Within r²SCAN, Mn at the Σ11 (113)[1-10] symmetric tilt grain boundary in fcc Cu (one solute atom per 0.85 nm²) (remark: this method missed its lab check) is found to have a segregation energy at the most stable site, relative to a substitutional site in bulk Cu (negative = favorable segregation) of -0.13 eV. Zr-doped Cu(111)/bcc Ta(110) coincidence interface (one impurity atom per 0.78 nm², near-coincidence match of 14:10 surface cells, in-plane rotation 10.2°, misfit accommodated by straining the tantalum 3.1% and -2.7%) was studied in r²SCAN (remark: not checked against measurements; an idealized interface, with no sites tried inside the Ta), where its segregation energy at the most stable site, relative to a substitutional site in bulk Cu (negative = favorable segregation) equals -0.43 eV. Ru at the Cu(111)/TaN(0001) coincidence interface with Ta-terminated WC-type TaN (substituting on the most open Cu site, one solute atom per 0.66 nm², matched at 4:3 surface cells, rotated by 30°, TaN strained by -0.6% and -0.6%) was studied in r²SCAN (remark: not checked against measurements; an idealized interface, with no sites tried inside the TaN), where its segregation energy from substitutional solution in bulk copper (negative when the solute is bound) equals -1.05 eV. Ge at the coincidence interface of Cu(111) with N-terminated TiN(111) (substituting on the most compressed Cu site, one solute atom per 0.66 nm², matched at 4:3 surface cells, rotated by 30°, TiN strained by -2.4% and -2.4%) was studied in r²SCAN (remark: not checked against measurements; an idealized interface, with no sites tried inside the TiN), where its segregation energy from substitutional solution in bulk copper (negative when the solute is bound) equals 0.16 eV. silver at the coincidence-lattice interface between Cu(111) and the C-terminated (-1-1-1) face of cubic 3C-SiC (substituting on the most open Cu site, one solute atom per 0.72 nm², matched at 13:9 surface cells, rotated by 13.9°, SiC strained by -1.4% and -1.4%) was studied in r²SCAN (remark: not checked against measurements; an idealized interface, with no sites tried inside the SiC), where its segregation energy from substitutional solution in bulk copper (negative when the solute is bound) equals -0.01 eV. Mg at the coincidence interface of Cu(111) with Al-terminated α-Al2O3(0001) (one solute atom per 0.72 nm², matched at 13:4 surface cells, rotated by 13.9°, Al2O3 strained by -4.2% and -4.2%) was studied in r²SCAN (remark: not checked against measurements; an idealized interface, with no sites tried inside the Al2O3; the cell's two interfaces act on each other across the thin layer), where its segregation energy at the most stable site, relative to a substitutional site in bulk Cu (negative = favorable segregation) equals -2.25 eV. Ru at the coincidence interface of Cu(111) with N-terminated wurtzite AlN(000-1) (most stable interstitial site, one solute atom per 0.72 nm², matched at 13:9 surface cells, rotated by 13.9°, AlN strained by -2.2% and -2.2%) was studied in r²SCAN (remark: not checked against measurements; an idealized interface, with no sites tried inside the AlN), where its segregation energy from substitutional solution in bulk copper (negative when the solute is bound) equals 0.59 eV.